[r²SCAN on HSE06 geometries] monoclinic hafnium dioxide, Ti–Y defect pair (TiHf–YHf), charge 0, spin 1/2, about C1 symmetry, nucleus: O with 3 Hf at 2.16 to 2.19 Å and 1 O at 2.26 Å, with the most spin (remark: a lower, rearranged state exists): quadrupole coupling eQVzz/h of ¹⁷O = -9.37 MHz, net spin on the atom (in its Voronoi cell) = 0.599 electrons